Formula	Symmetry	Method	Formation energy from the elements [eV atom⁻¹]
Cs2HgAlBr5	I4mm, No. 107	r2SCAN+rVV10	-1.50
HfAuIn	I4/mmm, No. 139	r2SCAN	-0.41